First-principles data

DFT-r2SCAN predicts that CaScCu₂Ge₂ in P3̄m1, no. 164 has a unit-cell edge length a of 4.213 Å and a unit cell dimension c of 7.096 Å.
r²SCAN+rVV10 gives Ni4Au3 in I4/mmm a computed band gap of 0.00 eV.
PET-MAD-S 1.6 (machine-learned potential) predicts that BeZnTe₂ in Pmn2₁, no. 31 has a cell volume per atom of 25.5 A^3/atom.
TM predicts that a sheet of SbS2 in C2/m (2 layers) has a computed minimum direct band gap of 1.418 eV.
DFT-PBEsol gives La₂Sc₂Bi₂P in I4/mmm, no. 139 a cell volume per atom of 27.8 A^3/atom.
optB88-vdW gives a slab cut parallel to the (100) plane of Rh₂CoSe₆ (film thickness ~9 Å, plane indexed on the ordered lattice, S replacing the outermost Se atoms) a work function of 5.35 eV.
optB88-vdW predicts that the Ge(Sn) defect in Zr₃SnN in Cmcm, no. 63 (1 in every 6 substituted) has a mean density of states in a window of roughly ±0.4 eV centred on EF of 0.506 states/eV per atom.
DFT-r2SCAN gives a CaSc₄Ga₅(110) slab in P4/mmm, no. 123 (7.1 Å thick) (remark: doubtful) a mean density of states in a window of roughly ±0.2 eV centred on EF of 0.763 states/eV per atom.
r²SCAN+rVV10 predicts that an ordered In₀.₂Ga₀.₈As(100) slab in I4̄m2, no. 119 (8.1 Å thick) has a computed band gap of 1.16 eV. In experiments on In0.2Ga0.8As (alloy, F-43m), the band gap is 1.13 eV (film, 300 K, direct; epitaxial single crystal on (100) GaAs, n = 1e17-1e18 cm-3, electroreflectance).
r²SCAN+SOC gives the (311) surface of Au in Im-3m (6.4 Å film) a mean density of states in a window of roughly ±0.2 eV centred on EF of 0.312 states/eV per atom.
EAM (force field) gives CoNi2Cu2 in P-3m1 an elastic stiffness coefficient c44 of 49.85 GPa, a Poisson's ratio (Voigt–Reuss–Hill average) of 0.308, a polycrystalline longitudinal elastic wave velocity vl of 5.147 km s⁻¹, a polycrystalline transverse sound velocity of 2.712 km s⁻¹ and a Debye characteristic temperature from elastic data of 401.2 K.
DFT-PBEsol predicts that a CeRu₂P₂(100) slab in I4/mmm, no. 139 (4.0 Å thick) has a work function of 4.08 eV.